DFT results

With r²SCAN+rVV10, we obtain for Pd incorporated on the Ru sublattice (Pd_{Ru}) (site 3 of 3) in Mg-Y-Ru compound MgY6Ru5 in C2/m, no. 12 (on 1 of 10 sublattice sites) (remark: doubtful: it includes the strain energy of another functional's geometry) a substitution energy E_sub of -1.38 eV.
With DFT (PBEsol), we obtain for Ga incorporated on the Si sublattice (Ga_{Si}) in HfPtSi (hafnium platinum silicide) in Pnma, no. 62 (on 1 of 8 sublattice sites) a substitution energy E_sub of 0.83 eV.
With DFT (r2SCAN), we obtain for As incorporated on the Bi sublattice (As_{Bi}) in FeBi2O6 (iron bismuth oxide) in P42/mnm, no. 136 (on 1 of 8 sublattice sites) a substitution energy E_sub of -0.57 eV.
With DFT (r2SCAN), we obtain for P incorporated on the As sublattice (P_{As}) in Ta4InC2As in P-6m2, no. 187 (on 1 of 4 sublattice sites) a substitution energy E_sub of -0.71 eV.
With DFT (PBEsol), we obtain for Au incorporated on the Ru sublattice (Au_{Ru}) in Ru-Fe-Al compound Ru2FeAl in R-3m, no. 166 (on 1 of 16 sublattice sites) a substitution energy E_sub of 0.58 eV.
With SevenNet-0 (machine-learned potential), we obtain for Mn incorporated on the Fe sublattice (Mn_{Fe}) in Fe-Pt-Zn compound FePt2Zn in P4/mmm, no. 123 (on 1 of 8 sublattice sites) a substitution energy E_sub of -0.66 eV.
With DFT (PBEsol), we obtain for Ag substituting for Cd (site 2 of 2) in Cd2AlBiO6 in R3 (1 in 8) a substitution energy E_sub of 2.99 eV.
With MACE-MPA-0 (machine-learned potential), we obtain for N incorporated on the O sublattice (N_{O}) (site 3 of 3) in lutetium pyrogermanate in C2/m, no. 12 (on 1 of 21 sublattice sites) a substitution energy E_sub of 4.71 eV.
With PET-OMat-S (machine-learned potential), we obtain for Sr incorporated on the La sublattice (Sr_{La}) (site 2 of 2) in La-Y-Sc compound La3Y12Sc in P4/mmm, no. 123 (on 1 of 6 sublattice sites) a substitution energy E_sub of 0.57 eV.
With r²SCAN+D3(BJ), we obtain for Bi incorporated on the Hf sublattice (Bi_{Hf}) (next to 6 Te) in Hf2ZrSeTe5 in P3m1, no. 156 (on 1 of 8 sublattice sites) a substitution energy E_sub of 3.21 eV.
With DFT (r2SCAN), we obtain for Ir incorporated on the Rh sublattice (Ir_{Rh}) in InRhF6 (indium rhodium fluoride) in R-3, no. 148 (on 1 of 4 sublattice sites) (remark: doubtful) a substitution energy E_sub of 1.18 eV.
Calculations on Pb substituting for Sn in SnGe2As4 in P-42m (1 in 4) with hybrid DFT (HSE06) (remark: doubtful: it includes the strain energy of another functional's geometry) yield a substitution energy E_sub of 0.60 eV.